Calculated properties

According to HSE06 hybrid DFT, a chromium-on-tantalum substitution in O-Ta glass (28.6 at.% Ta, balance O) (remark: this method missed its lab check; a learned potential made the glass) has a site-to-site standard deviation of the vertical transition level (+1 → 0) relative to the valence band maximum of 0.53 eV, a site-to-site standard deviation of the vertical transition level (0 → -1) relative to the valence band maximum of 0.36 eV, a site-to-site standard deviation of the vertical transition level (-1 → 0) relative to the valence band maximum of 0.17 eV, a site-to-site standard deviation of the vertical transition level (-1 → -2) relative to the valence band maximum of 0.56 eV, a site-to-site standard deviation of the vertical transition level (-2 → -1) relative to the valence band maximum of 0.36 eV and a site-to-site standard deviation of the vertical transition level (-3 → -2) relative to the valence band maximum of 0.41 eV. According to HSE06 hybrid DFT, a niobium-on-silicon substitution in O-Si glass (33.3 at.% Si, balance O) (remark: this method missed its lab check; a learned potential made the glass; HSE06 spreads holes too much in silica) has a site-to-site standard deviation of the vertical transition level (+1 → 0) relative to the valence band maximum of 0.17 eV, a site-to-site standard deviation of the vertical transition level (0 → +1) relative to the valence band maximum of 0.23 eV and a site-to-site standard deviation of the vertical transition level (-1 → 0) relative to the valence band maximum of 1.47 eV.